Calculated properties

1. GaBr2F [Pnna]: r²SCAN+rVV10 formation energy -1.5 eV per atom
2. scandium chromium carbide Sc₁₂Cr₅C₁₅ [P6̄2m]: r²SCAN formation energy -0.4 eV per atom